Simulation summary

Ti2AlC in P63/mmc, Ga migration by the vacancy mechanism, on Al's site, paired with a vacancy of Al by DFT-r2SCAN (remark: this method missed its lab check) -> activation energy of diffusion at a fixed vacancy concentration 0.80 eV
zirconium monocarbide (ZrC) in Fm-3m, no. 225, W diffusion by exchange with a vacancy, on Zr's site, paired with a vacancy of Zr by PBEsol on r2SCAN geometries (remark: the same calculation in r2SCAN missed its lab check; a lower path may be missing) -> activation energy of diffusion at a fixed vacancy concentration 5.45 eV
MoP in P-6m2, K migration by the vacancy mechanism, on Mo's site, paired with a vacancy of Mo by RPBE on r2SCAN geometries (remark: the same calculation in r2SCAN missed its lab check; a structure wasn't relaxed in its final electronic state; an upper bound) -> activation energy of diffusion at a fixed vacancy concentration 3.28 eV
TiRu in Pm-3m, no. 221, Si diffusion by exchange with a vacancy, on Ti's site, paired with a vacancy of Ti by DFT-r2SCAN (remark: this method missed its lab check; an upper bound) -> activation energy of diffusion at a fixed vacancy concentration 2.73 eV
niobium(IV) carbide (NbC) in Fm-3m, no. 225, Rh diffusion by exchange with a vacancy, on Nb's site, paired with a vacancy of Nb by RPBE on r2SCAN geometries (remark: the same calculation in r2SCAN missed its lab check; the ideal crystal is unstable in this method) -> activation energy of diffusion at a fixed vacancy concentration 3.93 eV
iridium dioxide (IrO2) in P42/mnm, no. 136, K diffusion by exchange with a vacancy, on Ir's site, paired with a vacancy of Ir by RPBE on r2SCAN geometries (remark: the same calculation in r2SCAN missed its lab check; a structure wasn't relaxed in its final electronic state; an upper bound) -> activation energy of diffusion at a fixed vacancy concentration 3.52 eV
moly disilicide (MoSi2) in I4/mmm, no. 139, K diffusion by exchange with a vacancy, on Si's site, paired with a vacancy of Si by RPBE on r2SCAN geometries (remark: the same calculation in r2SCAN missed its lab check; may not be converged with the cell's size) -> activation energy of diffusion at a fixed vacancy concentration 0.26 eV
tantalum diboride (TaB2) in P6/mmm, no. 191, Rh diffusion by exchange with a vacancy, on Ta's site, paired with a vacancy of Ta by optB86b-vdW on r2SCAN geometries (remark: the same calculation in r2SCAN missed its lab check) -> activation energy of diffusion at a fixed vacancy concentration 4.58 eV
scandium trialuminide (Al3Sc) in Pm-3m, no. 221, Hf diffusion by exchange with a vacancy, starting from Hf on Al's site and a vacancy of Al, whose lowest pair has Hf moved to Sc's site by optB86b-vdW on r2SCAN geometries (remark: the same calculation in r2SCAN missed its lab check; an upper bound) -> activation energy of diffusion at a fixed vacancy concentration 0.97 eV
zirconium disilicide (ZrSi2) in Cmcm, no. 63, Ir diffusion by exchange with a vacancy, on Zr's site, paired with a vacancy of Zr, axes c < a < b by PBEsol on r2SCAN geometries (remark: the same calculation in r2SCAN missed its lab check; an upper bound) -> activation energy of diffusion at a fixed vacancy concentration 3.71 eV
rhodium aluminide (RhAl) in Pm-3m, no. 221, Fe diffusion by exchange with a vacancy, on Al's site, paired with a vacancy of Al by PBEsol on r2SCAN geometries (remark: the same calculation in r2SCAN missed its lab check) -> activation energy of diffusion at a fixed vacancy concentration 2.71 eV
tungsten monocarbide (WC) in P-6m2, no. 187, Ca diffusion by exchange with a vacancy, on W's site, paired with a vacancy of W by optB86b-vdW on r2SCAN geometries (remark: the same calculation in r2SCAN missed its lab check; may not be converged with the cell's size) -> activation energy of diffusion at a fixed vacancy concentration 2.91 eV
purple gold (AuAl2) in Fm-3m, no. 225, Rh diffusion by exchange with a vacancy, on Al's site, paired with a vacancy of Al by DFT-r2SCAN (remark: this method missed its lab check) -> activation energy of diffusion at a fixed vacancy concentration 0.80 eV
RhSi in Pnma, K migration by the vacancy mechanism, on Si's site, paired with a vacancy of Si, axes b < a < c by optB86b-vdW on r2SCAN geometries (remark: the same calculation in r2SCAN missed its lab check) -> activation energy of diffusion at a fixed vacancy concentration 0.68 eV
Nb4N3 in I4/mmm, no. 139, Y diffusion by exchange with a vacancy, on Nb's site, paired with a vacancy of Nb by RPBE on r2SCAN geometries (remark: the same calculation in r2SCAN missed its lab check) -> activation energy of diffusion at a fixed vacancy concentration 3.52 eV
TiSi2 in Cmcm, Ge migration by the vacancy mechanism, on Si's site, paired with a vacancy of Si, axes a < c < b by DFT-r2SCAN (remark: this method missed its lab check) -> activation energy of diffusion at a fixed vacancy concentration 0.86 eV
titanium mononitride (TiN) in Fm-3m, no. 225, Sc diffusion by exchange with a vacancy, on Ti's site, paired with a vacancy of Ti by RPBE on r2SCAN geometries (remark: the same calculation in r2SCAN missed its lab check) -> activation energy of diffusion at a fixed vacancy concentration 3.57 eV
AlSc in Pm-3m, no. 221, Si diffusion by exchange with a vacancy, starting from Si on Sc's site and a vacancy of Sc, whose lowest pair has Si moved to Al's site by optB86b-vdW on r2SCAN geometries (remark: the same calculation in r2SCAN missed its lab check; the whole cell distorts, so it may depend on the cell's size; may not be converged with the cell's size) -> activation energy of diffusion at a fixed vacancy concentration 0.79 eV
zirconium boride (ZrB2) in P6/mmm, no. 191, Sn diffusion by exchange with a vacancy, on Zr's site, paired with a vacancy of Zr by PBEsol on r2SCAN geometries (remark: the same calculation in r2SCAN missed its lab check; may not be converged with the cell's size) -> activation energy of diffusion at a fixed vacancy concentration 4.78 eV
Ti2CN in I41/amd, Be migration by the vacancy mechanism, an ordered alloy, on Ti's site, paired with a vacancy of Ti by optB86b-vdW on r2SCAN geometries (remark: the same calculation in r2SCAN missed its lab check) -> activation energy of diffusion at a fixed vacancy concentration 3.46 eV
tantalum mononitride (TaN) in P-6m2, no. 187, Au diffusion by exchange with a vacancy, on N's site, paired with a vacancy of N by optB86b-vdW on r2SCAN geometries (remark: the same calculation in r2SCAN missed its lab check; may not be converged with the cell's size) -> activation energy of diffusion at a fixed vacancy concentration 2.93 eV
NbSi2 in P6222, Zr migration by the vacancy mechanism, on Nb's site, paired with a vacancy of Nb by DFT-r2SCAN (remark: this method missed its lab check; an upper bound) -> activation energy of diffusion at a fixed vacancy concentration 4.74 eV